We ran PBEsol on Co3IrGeSi3 [R3] and found that its cell volume per atom is 12 Å³ per atom.

We ran LDA on CrGe2 [I4/mmm] (on the lattice of CrSi2) and found that its density of states within about 0.2 eV of the Fermi energy is 0.145 states/eV per atom.

We ran PBEsol on Rb2LiIrI2Br4 [C2/m, No. 12] and found that its highest Γ-point phonon frequency of the simulation cell is 277.1 cm⁻¹ and its excess enthalpy over a mechanical mixture of P-3m1 Rb2LiIrBr6 and P-3m1 Rb2LiIrI6 is 0.020 meV/atom.

We ran r²SCAN+D4 on BaSrB2Se5 [P1, No. 1] and found that its mean electronic dielectric constant ε∞ is 4.378 and its direction-averaged n(0) is 2.092.